At the PET-OMat-S (machine-learned potential) level, orthorhombic HfTa2CN2 [Immm, no. 71] shows a volume of 11.3 A^3/atom.
At the vdW-DF3-opt1 level, KNaHgTe2 [I-4m2] shows a formation enthalpy of -0.70 eV per atom.
According to GGA-PBEsol, orthorhombic HfTa2Ge2Si4 [C222, no. 21] has an electrical resistivity at 300 K of 16.0 μΩ cm.
According to PBE0, orthorhombic VSnO4 (vanadium tin oxide) [Cmmm, no. 65] has a magnetization M of 0.17 μB/atom.
According to HSE, trigonal LiZnSBr [P3m1, no. 156] has a calculated VBM–CBM gap of 3.60 eV.
According to GGA-PBEsol, rhombohedral KNCO [R3m, no. 160] has a formation enthalpy of -1.02 eV per atom.
At the evGW0@r2SCAN level, rhombohedral tellurium disulfide [R-3m, no. 166] shows a calculated direct band gap of 1.074 eV.
At the r²SCAN level, monoclinic Pd-Au compound PdAu [C2/m, no. 12] shows a lowest optical phonon frequency at Γ (imaginary shown as negative) of 70.12 1/cm.